Computed values

Calculations on the V(O)–V(O) center in o-hafnium(IV) oxide [Pca2_1] (defect charge +1, S = 1/2, O positions (3 × Hf, d_avg = 2.10 Å) and (4 × Hf, d_avg = 2.18 Å), ~C1 point symmetry) with DD-PBE0 on HSE06 geometries (remark: the electron may be partly the host's own) yield a net spin on all the Hf atoms of 0.68 electrons and a net spin on all the O atoms of 0.32 electrons. With PBEsol on HSE06 geometries, we obtain for the O(i)–O(i) center in ordered Hf0.5Zr0.5O2 [Pc] (polar orthorhombic phase, alternating Hf/Zr (001) layers, charge state -1, S = 1/2, approximately C1 symmetry) (remark: this charge is never the stable one) a net spin on all the Hf atoms of 0.02 electrons, a net spin on all the O atoms of 1.00 electrons and a net spin on all the Zr atoms of -0.01 electrons.